periodic (001) heterostructure of alternating B1-phase SrO and BaO layers, alternating layers 2 and 1 cation planes thick, unstressed, I4/mmm structure, pseudocubic setting with a ≤ b
functional: LDA
remark: the same calculation in PBEsol on the r2SCAN+rVV10 structure missed its lab check
a-axis high-frequency permittivity ε$_{∞}$: 4.03
optical dielectric constant along the b axis: 4.03
high-frequency relative permittivity parallel to the c axis: 4.02

bare amorphous InGaZnO4, reaction BCl3 → BCl2* + Cl* (dissociative adsorption), 1.16 nm² cell
functional: r2SCAN+rVV10
remark: this method missed its lab check on barriers; no saddle was found; one patch of a glass that a learned potential made
activation barrier (from the start of the path): 0.00 eV

amorphous In-Zn oxide (In:Zn = 1:3), In atom (bonded to 5 O; 2.99 Å from the defect) at an O vacancy holding one H (charge -1; as H on metal; the missing O was bonded to 3 In and 1 Zn; nearest metals In at 1.7 Å, Zn at 2.0 Å, Zn at 2.2 Å, Zn at 2.7 Å and Zn at 3.0 Å)
functional: LAK on r2SCAN geometries
remark: such values missed their lab check, which had only other elements; a learned potential made the glass; it may ionize in a larger cell; metals trap two of the electrons, and in HSE06 such forms are almost never as stable as charge +1
¹¹⁵In quadrupole coupling C_Q (eQV_zz/h): 173 MHz

gas-phase formation of a rearranged O$_{2}$CH⁺ ion via e⁻ + In(O$_{2}$CH)$_{2}$ → In(O$_{2}$CH) + O$_{2}$CH⁺ + 2e⁻
functional: ωB97M-V//ωB97X-D3(BJ)
remark: not checked against measurements
thermochemical reaction threshold ΔE(0 K): 9.67 eV

BAs (F$\bar{4}$3m), substitutional Ge solute on the As site at a coherent (111) twin boundary, rotational twin, charge state -1
functional: r2SCAN (VASP)
remark: not checked against measurements; uncertain by about 0.005 eV from the potential step across the fault
dopant segregation energy at the site closest to the fault plane, taken from the side of the polar fault with the lower dopant energy, negative values meaning segregation is favored: -0.013 eV

nitrided SiO2 on Si(001), Si atom (bonded to 1 N at 1.63 Å and 3 O at 1.64 to 1.67 Å; 1.6 Å from the defect's centre; 2.2 Å into the amorphous SiO2 from the interface) at an N dangling bond (backed by two Si) (charge -1; 1.8 Å into the amorphous SiO2 from the interface) in a stack
functional: HSE06
remark: one small model of the interface
IAO-derived net atomic charge q(Si) in the ground state: 1.68 e

anatase TiO2 with 1 Zr for Ti in 8 formula units, (101) film at +2% biaxial strain, space group P1, the ideal anatase cell's axes, single domain at 0 K and fixed strain
functional: r2SCAN+rVV10 with PBEsol's Born charges and ε∞
remark: this method missed its lab check; the cell is polar, so this may be a frozen ferroelectric's response; r2SCAN+rVV10 missed a lab check of how strain shifts anatase's soft mode
change in out-of-plane polarization from 0 to 1 MV/cm, for the softer sign of the field: 4.76 μC/cm²
out-of-plane energy storage density at 1 MV/cm (softer polarity): 2.36 J/cm³

atomic O adsorbed on bare hexagonal La2O3(0001), surface coverage 0.83 /nm²
functional: r2SCAN+rVV10
surface deformation energy: 0.72 eV
interaction energy of the strained adsorbate and surface in the distortion/interaction analysis: -3.56 eV
E$_{c}$^nl contribution to E$_{ads}$: -0.08 eV
ΔZPE of adsorption: 0.07 eV
highest harmonic vibrational frequency of the adsorbate: 924 cm^-1

tetragonal Hf$_{0.5}$Zr$_{0.5}$O$_{2}$:Ge (P42/nmc, Ge at 6.25% of cations), film constrained in plane to the (111) net of the polar phase, biaxially strained by +2%, own lowest-energy orientation, alloy modeled by one Hf$_{15}$Zr$_{15}$Ge$_{2}$O$_{64}$ SQS
functional: r2SCAN
remark: not checked against measurements; the tetragonal cell is distorted, and is tetragonal only on average
calculated E$_{g}$ (counting any defect levels): 4.70 eV

beta-Si$_{3}$N$_{4}$, Pt at an interstitial site, spin state with total moment 0 μB for defect charge +2 and 1 μB for defect charge +1
functional: r2SCAN + one-dimensional multiphonon theory with HSE06 coupling
remark: the spin is unsure; a lower electronic state was found; such values missed their lab check badly, and real capture can be far faster
hole capture cross-section σ$_{p}$ at 300 K via direct multiphonon emission, defect charge q = +1 before capture: 9.9e-22 cm²

HBr adsorbed on clean Ge(100)-p(2×2) with tilted dimers, 0.8 molecules nm⁻², in-plane supercell area: 1.28 nm2
functional: r2SCAN+rVV10
remark: from a provisional projection
arithmetic mean of the Br-Ge ICOHP over added Br atoms bonded to 1 Ge: -5.40 eV
average Br–Ge ICOBI of added Br atoms coordinated to 1 Ge: 0.87

HCHO(a) → CH$_{2}$(a) + O(a) on the Ru(10$\bar{1}$1) facet
functional: r2SCAN+rVV10//rev-vdW-DF2
remark: not checked against measurements
reaction energy relative to isolated adsorbed species, without coadsorbate interactions: -0.97 eV